Computed values

A fluorine atom occupying an oxygen lattice site paired with an indium atom occupying a hafnium lattice site in monoclinic HfO2 (charge state +1, total spin 1/2, O site with CN = 3 (avg. O–Hf 2.08 Å), point group ≈ C1) was studied in DD-PBE0 on HSE06 geometries, where its net spin on all the F atoms equals 0.00 electrons, its net spin on all the Hf atoms equals -0.03 electrons, its net spin on all the In atoms equals 0.00 electrons and its net spin on all the O atoms equals 1.03 electrons. The reaction OH(surface) + HCl(g) → Cl(surface) + H2O(g) on α-quartz SiO2(10-10) with 7.6 vicinal silanols per nm², after replacing 5.3 OH per nm² by Cl (surface unit cell of 1.31 nm²) was studied in rev-vdW-DF2//r2SCAN+rVV10 (remark: not checked against measurements), where its mean reaction energy (from zero up to this coverage) equals 0.42 eV and its mean reaction energy (from 2.3 per nm² up to this coverage) equals 0.38 eV.